InSc5GaN7 in Cm was studied in LDA (remark: doubtful: it includes the strain energy of another functional's geometry), where its formation energy from the elements equals -1.73 eV atom⁻¹.
orthorhombic Ba3Mg2Ta3Sb10 in Amm2, No. 38 was studied in LDA (remark: doubtful: it includes the strain energy of another functional's geometry), where its formation energy from the elements equals -0.12 eV atom⁻¹.
Measurements on Fe2Si (phase not stated) find a formation enthalpy of -77.9 kJ/mol. Within LDA, hexagonal Fe2Si in P63/mmc, No. 194 (remark: doubtful: it includes the strain energy of another functional's geometry) is found to have a formation energy from the elements of -0.29 eV atom⁻¹.
As measured, Pb2SO5 (C2/m) has a formation enthalpy of -1182 kJ/mol, or -1.5313 eV/atom (298 K). lanarkite (Pb2SO5) was studied in MACE-MPA-0 (machine-learned potential), where its formation energy from the elements equals -1.57 eV atom⁻¹.
Within PBE, Lu2ScAlO6 in P4/mmm is found to have a formation energy from the elements of -2.98 eV atom⁻¹.
Within r²SCAN, monoclinic Ge3SeTe2 in C2/m, No. 12 is found to have a formation energy from the elements of -0.03 eV atom⁻¹.
In2Ga2SeTe3 in Fmm2 was studied in PBE (remark: doubtful: it includes the strain energy of another functional's geometry), where its formation energy from the elements equals -0.30 eV atom⁻¹.
When SiO2 (P42/mnm) is measured, the formation enthalpy is -874.4 kJ/mol, or -3.0207 eV/atom (stishovite, 298 K). Within LDA, stishovite (SiO2) in P42/mnm (remark: doubtful: it includes the strain energy of another functional's geometry) is found to have a formation energy from the elements of -3.06 eV atom⁻¹.
Within SevenNet-l3i5+D3(BJ) (machine-learned potential), orthorhombic TiSn3O8 in Immm, No. 71 is found to have a formation energy from the elements of -2.06 eV atom⁻¹.
Within LDA, La2FeMnO6 in Fm-3m is found to have a formation energy from the elements of -2.84 eV atom⁻¹.
trigonal Al3N2P in P3m1, No. 156 was studied in SevenNet-l3i5 (machine-learned potential), where its formation energy from the elements equals -0.88 eV atom⁻¹.
monoclinic ordered Cd0.5Zn0.5S0.75Se0.25 in Cm, No. 8 was studied in SevenNet-l3i5 (machine-learned potential), where its formation energy from the elements equals -0.69 eV atom⁻¹.
Within PBEsol, trigonal HfRu2N3 in P-3m1, No. 164 is found to have a formation energy from the elements of -0.35 eV atom⁻¹.
Co5CuSn2 in Pmm2 was studied in rev-vdW-DF2 (remark: doubtful: it includes the strain energy of another functional's geometry), where its formation energy from the elements equals 0.08 eV atom⁻¹.
Within PET-MAD-S 1.6+D3(BJ) (machine-learned potential), trigonal ordered SnS1.75Se0.25 in P3m1, No. 156 is found to have a formation energy from the elements of -0.57 eV atom⁻¹.
Within LAK, rhombohedral TaMoS4 in R3m, No. 160 (remark: doubtful: it includes the strain energy of another functional's geometry) is found to have a formation energy from the elements of -1.03 eV atom⁻¹.